{"formula": "gas-phase reaction Al(NH2)(NMe2)2 → Al(NH2)(NMe2) + NMe2", "xc": "PBE0-D3(BJ)", "remark": "not checked against measurements", "bond dissociation enthalpy at 298 K [kJ/mol]": 361.1, "reaction entropy at 298 K and 1 bar [J/(mol K)]": 197}
{"formula": "amorphous InGaZnO4 of low density (5.24 g/cm³)", "case": "In atom (bonded to 5 O; 2.76 Å from the defect) at interstitial H (charge +1; as a hydroxyl; nearest metals In at 2.8 Å, Zn at 2.9 Å, In at 3.0 Å, Zn at 3.0 Å and In at 3.1 Å)", "xc": "r2SCAN", "remark": "such values missed their lab check, which had only other elements; a learned potential made the glass; includes a lasting rearrangement of the glass", "quadrupole coupling C_Q of ¹¹⁵In [MHz]": 183, "field-gradient asymmetry η": 0.76}
{"formula": "gaseous Ru(iPrCp)⁻", "case": "triplet, anion of: (isopropylcyclopentadienyl)ruthenium", "xc": "ωB97M-V//ωB97X-D3(BJ)", "remark": "the singlet is spin-contaminated, so the true gap is probably about twice this; a ground state's spin is unsure", "electronic energy of the singlet relative to the triplet [eV]": 0.17}
{"formula": "gas-phase reaction Ag(acnac) → Ag + acnac", "case": "acnac: 4-methylamino-3-penten-2-onato", "xc": "a collision-limit estimate on PBE0-D3(BJ)", "remark": "not checked against measurements", "log10 of an upper bound on the high-pressure rate constant in s⁻¹ (200 °C)": -5.2, "log10 of an upper bound on the high-pressure rate constant in s⁻¹ (300 °C)": -1.3, "log10 of an upper bound on the high-pressure rate constant in s⁻¹ (400 °C)": 1.4}